Computed values

r²SCAN+rVV10 predicts that Gd-substituted polar orthorhombic ZrO2 with Gd on 6.25% of cation sites and 1.56% of the O sites vacant to compensate it ((001) layer strained biaxially by -1%, random alloy modelled by a single Zr30Gd2O63 SQS, no domain walls, long axis as 1 and polarization direction as 3, fluorite taken as the nonpolar reference) has a clamped-ion elastic constant C33 of 433 GPa.
r²SCAN+rVV10 predicts that polar orthorhombic (Pca21) Hf0.5Zr0.5O2 with Ga on 6.25% of the cation sites and compensating vacancies on 1.56% of the O sites ((001) film at -3% biaxial strain, one quasi-random Hf15Zr15Ga2O63 cell, single domain, axis 1 the long one and 3 along the polarization as counted from fluorite) has a clamped-ion elastic constant C33 of 473 GPa.
r²SCAN+rVV10 predicts that polar orthorhombic (Pca21) Hf0.5Zr0.5O2 with Mo on 12.5% of the cation sites and compensating vacancies on 6.25% of the cation sites (stress-free, one quasi-random Zr14Hf12Mo4O64 cell, single domain, axis 1 the long one and 3 along the polarization as counted from fluorite) has a clamped-ion elastic constant C33 of 419 GPa.
r²SCAN+rVV10 gives wurtzite AlN doped with 33.3% La on the cation sites ((0001) monodomain film, in-plane biaxial strain -3%, a single quasi-random Al32La16N48 configuration) a clamped-ion elastic constant C33 of 359 GPa.
r²SCAN+rVV10 gives In-substituted polar orthorhombic HfO2 with In on 18.8% of cation sites and 4.69% of the O sites vacant to compensate it (zero stress, single Hf26In6O61 SQS, single domain, axis 1 ∥ long axis, axis 3 ∥ P (fluorite reference)) a clamped-ion elastic constant C33 of 439 GPa.
r²SCAN+rVV10 predicts that Sc-substituted polar orthorhombic ZrO2 with Sc on 6.25% of cation sites and 1.56% of the O sites vacant to compensate it ((001) layer strained biaxially by -3%, random alloy modelled by a single Zr30Sc2O63 SQS, no domain walls, long axis as 1 and polarization direction as 3, fluorite taken as the nonpolar reference) has a clamped-ion elastic constant C33 of 445 GPa.
r²SCAN+rVV10 predicts that the polar Pca2₁ phase of Hf0.5Zr0.5O2 with 9.38 cat.% Si (zero stress, single Zr15Hf14Si3O64 SQS, single domain, axis 1 ∥ long axis, axis 3 ∥ P (fluorite reference)) has a clamped-ion elastic constant C33 of 458 GPa.
r²SCAN+rVV10 gives Sb-substituted polar orthorhombic Hf0.5Zr0.5O2 with Sb on 12.5% of cation sites and 3.12% of the O sites vacant to compensate it (zero stress, single Hf14Zr14Sb4O62 SQS, single domain, axis 1 ∥ long axis, axis 3 ∥ P (fluorite reference)) a clamped-ion elastic constant C33 of 410 GPa.
r²SCAN+rVV10 predicts that the polar Pca2₁ phase of HfO2 with 18.8 cat.% Ti (zero stress, single Hf26Ti6O64 SQS, single domain, axis 1 ∥ long axis, axis 3 ∥ P (fluorite reference)) has a clamped-ion elastic constant C33 of 456 GPa.
r²SCAN+rVV10 predicts that Gd-substituted polar orthorhombic HfO2 with Gd on 12.5% of cation sites and 3.12% of the O sites vacant to compensate it ((001) layer strained biaxially by -2%, random alloy modelled by a single Hf28Gd4O62 SQS, no domain walls, long axis as 1 and polarization direction as 3, fluorite taken as the nonpolar reference) has a clamped-ion elastic constant C33 of 454 GPa.
r²SCAN+rVV10 predicts that Mg-substituted polar orthorhombic ZrO2 with Mg on 3.12% of cation sites and 1.56% of the O sites vacant to compensate it ((001) layer strained biaxially by -3%, random alloy modelled by a single Zr31MgO63 SQS, no domain walls, long axis as 1 and polarization direction as 3, fluorite taken as the nonpolar reference) has a clamped-ion elastic constant C33 of 440 GPa.
r²SCAN+rVV10 predicts that Sc-substituted polar orthorhombic ZrO2 with Sc on 18.8% of cation sites and 4.69% of the O sites vacant to compensate it (zero stress, single Zr26Sc6O61 SQS, single domain, axis 1 ∥ long axis, axis 3 ∥ P (fluorite reference)) (remark: a more distorted form of the stress-free polar phase is lower) has a clamped-ion elastic constant C33 of 427 GPa.
r²SCAN+rVV10 predicts that wurtzite GaN doped with 4.17% Sb on the cation sites (cell and ions relaxed to zero stress, one Ga46Sb2N48 SQS cell, single ferroelectric domain) has a clamped-ion elastic constant C33 of 435 GPa.
r²SCAN+rVV10 gives Gd-substituted polar orthorhombic Hf0.5Zr0.5O2 with Gd on 12.5% of cation sites and 3.12% of the O sites vacant to compensate it ((111) layer strained biaxially by +2%, random alloy modelled by a single Hf14Zr14Gd4O62 SQS, no domain walls, long axis as 1 and polarization direction as 3, fluorite taken as the nonpolar reference) (remark: the polar phase is strongly distorted) a clamped-ion elastic constant C33 of 410 GPa.
r²SCAN+rVV10 gives the polar Pca2₁ phase of ZrO2 with 6.25 cat.% Ce ((001) layer strained biaxially by -3%, random alloy modelled by a single Zr30Ce2O64 SQS, no domain walls, long axis as 1 and polarization direction as 3, fluorite taken as the nonpolar reference) a clamped-ion elastic constant C33 of 439 GPa.
r²SCAN+rVV10 gives Sr-substituted polar orthorhombic Hf0.5Zr0.5O2 with Sr on 3.12% of cation sites and 1.56% of the O sites vacant to compensate it ((111) layer strained biaxially by +3%, random alloy modelled by a single Zr16Hf15SrO63 SQS, no domain walls, long axis as 1 and polarization direction as 3, fluorite taken as the nonpolar reference) a clamped-ion elastic constant C33 of 408 GPa.
r²SCAN+rVV10 gives wz-Al0.67Sc0.33N:Zn,Ti with 8.33% Zn and 8.33% Ti as percentages of all cation sites (cell and ions relaxed to zero stress, one Al24Sc16Ti4Zn4N48 SQS cell, single ferroelectric domain) a clamped-ion elastic constant C33 of 343 GPa.
r²SCAN+rVV10 gives Pca21-phase ZrO2 doped with 12.5% La and 6.25% Si (cation-site basis) and containing 3.12% compensating O vacancies (O-site basis) (zero stress, single Zr26La4Si2O62 SQS, single domain, axis 1 ∥ long axis, axis 3 ∥ P (fluorite reference)) (remark: the polar phase is strongly distorted) a clamped-ion elastic constant C33 of 396 GPa.
r²SCAN+rVV10 predicts that Sr-substituted polar orthorhombic ZrO2 with Sr on 3.12% of cation sites and 1.56% of the O sites vacant to compensate it ((001) layer strained biaxially by -3%, random alloy modelled by a single Zr31SrO63 SQS, no domain walls, long axis as 1 and polarization direction as 3, fluorite taken as the nonpolar reference) has a clamped-ion elastic constant C33 of 430 GPa.
r²SCAN+rVV10 gives Pca21-phase ZrO2 doped with 3.12% Al and 3.12% Ga (cation-site basis) and containing 1.56% compensating O vacancies (O-site basis) (zero stress, single Zr30AlGaO63 SQS, single domain, axis 1 ∥ long axis, axis 3 ∥ P (fluorite reference)) a clamped-ion elastic constant C33 of 433 GPa.
r²SCAN+rVV10 gives wurtzite GaN doped with 12.5% B on the cation sites (cell and ions relaxed to zero stress, one Ga42B6N48 SQS cell, single ferroelectric domain) a clamped-ion elastic constant C33 of 502 GPa.
r²SCAN+rVV10 predicts that Y-substituted polar orthorhombic ZrO2 with Y on 6.25% of cation sites and 1.56% of the O sites vacant to compensate it ((001) layer strained biaxially by -3%, random alloy modelled by a single Zr30Y2O63 SQS, no domain walls, long axis as 1 and polarization direction as 3, fluorite taken as the nonpolar reference) has a clamped-ion elastic constant C33 of 443 GPa.
r²SCAN+rVV10 gives polar orthorhombic (Pca21) HfO2 with Sc on 6.25% of the cation sites and compensating vacancies on 1.56% of the O sites ((111) film at +3% biaxial strain, one quasi-random Hf30Sc2O63 cell, single domain, axis 1 the long one and 3 along the polarization as counted from fluorite) a clamped-ion elastic constant C33 of 428 GPa.
r²SCAN+rVV10 predicts that polar orthorhombic (Pca21) HfO2 with Ca on 3.12% of the cation sites and compensating vacancies on 1.56% of the O sites ((111) film at +3% biaxial strain, one quasi-random Hf31CaO63 cell, single domain, axis 1 the long one and 3 along the polarization as counted from fluorite) has a clamped-ion elastic constant C33 of 424 GPa.